When Y3CuSe6 (P-1) (+1% uniaxial strain along [001]) is calculated with HSE06, the energy relative to the unstrained cell is 0.501 meV/atom and the uniaxial stress, positive in tension is 0.625 GPa.